At the LAK ΔSCF on r²SCAN geometries level, a Zr atom (bonded to 8 O at 2.01 to 2.44 Å; bonded to the added O; 2.8 Å into the orthorhombic Hf0.5Zr0.5O2 from the electrode's outer plane that the polarization points away from) at interstitial O (1.5 Å into the orthorhombic Hf0.5Zr0.5O2 from the electrode's outer plane that the polarization points away from) in a stack of TiN(111)/orthorhombic Hf<sub>0.5</sub>Zr<sub>0.5</sub>O<sub>2</sub>/TiN(111) stack with 5.6 additional O atoms per nm² (remark: atoms' shifts narrowly missed their lab check; one small model of the interface; the oxide has a head-to-head domain wall; includes a wider rearrangement of the stack; atoms move off their sites; without the defect, a final state screened by an electron from the metal, up to 1 eV under the poorly screened one; a final state screened by an electron from the metal, up to 1 eV under the poorly screened one) shows a Zr 3d chemical shift relative to the same atom in the absence of the defect of -0.27 eV.
At the PBEsol ΔSCF on HSE06 geometries level, a Zr atom (bonded to 5 O at 1.94 to 2.25 Å and 1 Si at 2.88 Å; 2.0 Å from the defect's centre; 1.2 Å into the amorphous Hf0.5Zr0.5O2 from the interface) at an O vacancy (charge 0; 0.3 Å into the amorphous Hf0.5Zr0.5O2 from the interface) in a stack of amorphous Hf0.5Zr0.5O2 on amorphous SiO2 (remark: atoms' shifts narrowly missed their lab check; one small model of the interface) shows a Zr 3d chemical shift relative to the same atom in the absence of the defect of -0.25 eV, an initial-state term of ΔE<sub>B</sub>(Zr 3d) relative to the same atom in the defect-free model of 0.01 eV and a ΔE<sub>B</sub>^final(Zr 3d), screening term only, vs. the same atom without the defect of -0.26 eV.
According to HSE06 ΔSCF on r²SCAN geometries, Be on Ga's site next to Zr on Ga's site in beta-Ga2O3 [C2/m] (charge 0, on the Ga site with 4 O at 1.84 to 1.87 Å and the Ga site with 6 O at 1.94 to 2.08 Å, atom: Zr with 6 O at 1.97 to 2.30 Å, part of the defect) (remark: such values missed their lab check, which had only other elements) has a ΔE<sub>B</sub>(Zr 3d) relative to Zr_Ga (q = +1) of -0.53 eV.
According to HSE06 ΔSCF on r²SCAN geometries, Zr<sub>Hf</sub>–F<sub>O</sub> in monoclinic HfO<sub>2</sub> (charge +1, on the O site with 3 Hf at 2.04 to 2.14 Å, atom: Zr with 6 O at 2.04 to 2.22 Å and 1 F at 2.30 Å, part of the defect) (remark: such values missed their lab check, which had only other elements) has a ΔE<sub>B</sub>(Zr 3d) relative to Zr_Hf (q = 0) of 0.45 eV.
According to PBEsol ΔSCF on r²SCAN geometries, O<sub>i</sub>–Ta<sub>Zr</sub> in monoclinic ZrO<sub>2</sub> (charge -1, atom: Zr with 8 O at 2.05 to 2.40 Å, 2.3 Å from the defect) (remark: such values missed their lab check, which had only other elements) has a Zr 3d binding energy shift with respect to the pristine bulk of -0.23 eV.
According to PBEsol ΔSCF on r²SCAN geometries, Zr<sub>Y</sub>–Zr<sub>Y</sub> in bixbyite Y<sub>2</sub>O<sub>3</sub> (charge 0, on the Y site with 6 O at 2.25 to 2.33 Å, atom: Zr with 6 O at 2.11 to 2.43 Å, part of the defect) (remark: such values missed their lab check, which had only other elements) has a ΔE<sub>B</sub>(Zr 3d) relative to Zr_Y (q = +1) of -1.21 eV.
According to r²SCAN ΔSCF on HSE06 geometries, a Zr atom (bonded to 6 O at 1.98 to 2.30 Å; 2.4 Å from the defect's centre; 3.2 Å into the amorphous Hf0.5Zr0.5O2 from the SiO2/Hf0.5Zr0.5O2 interface nearest the channel's lower face) at an O vacancy (charge +2; 0.9 Å into the amorphous Hf0.5Zr0.5O2 from the SiO2/Hf0.5Zr0.5O2 interface nearest the channel's lower face) in a stack of Hf<sub>0.5</sub>Zr<sub>0.5</sub>O<sub>2</sub>/SiO<sub>2</sub>/Si(001) (remark: atoms' shifts narrowly missed their lab check; one small model of the interface; includes a wider rearrangement of the stack; atoms move off their sites; without the defect, a final state kept from drawing electrons into an empty level; a final state kept from drawing electrons into an empty level) has a Zr 3d chemical shift relative to the same atom in the absence of the defect of -0.04 eV.
At the HSE06 ΔSCF level, a Zr atom (bonded to 6 O at 2.06 to 2.33 Å and 1 Al at 3.19 Å; 2.3 Å from the defect's centre; 0.6 Å into the amorphous ZrO2 from the interface) at an O vacancy (charge 0; 0.9 Å into the amorphous Al2O3 from the interface) in a stack of amorphous ZrO2 on amorphous Al2O3 (remark: atoms' shifts narrowly missed their lab check; one small model of the interface; includes a wider rearrangement of the stack) shows an E<sub>B</sub> − ⟨E<sub>B</sub>⟩ for Zr 3d (average taken inside the amorphous ZrO<sub>2</sub> without the defect) of -0.40 eV.
At the r²SCAN ΔSCF level, Zr<sub>Al</sub>–La<sub>Al</sub> in alpha-Al<sub>2</sub>O<sub>3</sub> [R-3c, no. 167] (charge +1, atom: Zr with 6 O at 2.01 to 2.09 Å, part of the defect) (remark: such values missed their lab check, which had only other elements) shows a ΔE<sub>B</sub>(Zr 3d) relative to Zr_Al (q = +1) of -0.33 eV, an initial-state contribution to the Zr 3d core-level shift relative to substitutional Zr on the Al site in charge state +1 of -0.35 eV and a final-state contribution to the Zr 3d core-level shift relative to Zr on the Al site in charge state +1 of 0.02 eV.
According to HSE06 ΔSCF on r²SCAN geometries, H<sub>i</sub>–Zr<sub>La</sub> in hexagonal La<sub>2</sub>O<sub>3</sub> [P-3m1, no. 164] (charge +2, on the O site with 4 La at 2.37 to 2.45 Å, atom: Zr with 5 O at 2.03 to 2.14 Å and 1 H at 2.51 Å, part of the defect) (remark: such values missed their lab check, which had only other elements) has a ΔE<sub>B</sub>(Zr 3d) relative to Zr_La (q = +1) of -0.09 eV.
At the PBEsol ΔSCF on r²SCAN geometries level, Sr<sub>Hf</sub>–C<sub>O</sub> in ZrHfO<sub>4</sub> [Pc, no. 7] (polar orthorhombic phase, Hf and Zr in alternate (001) planes, charge 0, on the O site with 2 Zr at 2.04 to 2.16 Å and 1 Hf at 2.13 Å, atom: Zr with 6 O at 2.03 to 2.29 Å and 1 C at 2.12 Å, 2.1 Å from the defect) (remark: such values missed their lab check, which had only other elements) shows a Zr 3d binding energy shift with respect to the pristine bulk of -1.07 eV.
At the LAK ΔSCF on r²SCAN geometries level, a Zr atom (bonded to 5 O at 2.06 to 2.33 Å and 2 N at 2.09 to 2.73 Å; bonded to the added N; 2.7 Å into the amorphous ZrO2 from the electrode's outer plane) at N on O's site (2.0 Å into the amorphous ZrO2 from the electrode's outer plane) in a stack of amorphous ZrO<sub>2</sub> film with TiN(001) top and bottom electrodes and 5.2 × 10¹⁴ cm⁻² of extra oxygen (remark: atoms' shifts narrowly missed their lab check; one small model of the interface; without the defect, a final state screened by an electron from the metal, up to 1 eV under the poorly screened one) shows a Zr 3d chemical shift relative to the same atom in the absence of the defect of -0.42 eV.